## silicon (Si), complex of interstitial fluorine and substitutional zinc (F$_{i}$–Zn$_{Si}$), charge 0, spin 1/2, about Cs symmetry, nucleus: Si with 4 Si at 2.35 to 2.36 Å, 5.77 Å from the atom with the most spin
HSE06 hybrid DFT results
Voronoi spin population of the atom: 0.017 electrons
net s-electron spin within the atom's projector augmented-wave sphere: 0.001 electrons
p-orbital spin population in the atom's PAW sphere: 0.006 electrons
integrated d spin density inside the atomic PAW sphere: 0.001 electrons

## 4H-silicon carbide, complex of interstitial hydrogen and silicon-site aluminum (H$_{i}$–Al$_{Si}$), 4H polytype, charge -1, spin 1/2, on the quasi-cubic site of Si, about Cs symmetry, nucleus: Si with 4 C at 1.87 to 1.91 Å and 1 H at 1.94 Å, 1.94 Å from the atom with the most spin, mean of 2 alike
r2SCAN on HSE06 geometries results
remark: this charge is never the stable one
Voronoi spin population of the atom: 0.013 electrons

## m-hafnium oxide, complex of a vacant oxygen site and hafnium-site lanthanum (VO–LaHf), charge -2, spin 1/2, on the O site with 3 Hf at a mean 2.08 Å, about C1 symmetry, nucleus: Hf with 7 O at 2.05 to 2.24 Å, 3.53 Å from the atom with the most spin
HSE06 hybrid DFT results
Voronoi spin population of the atom: 0.007 electrons
integrated d spin density inside the atomic PAW sphere: 0.006 electrons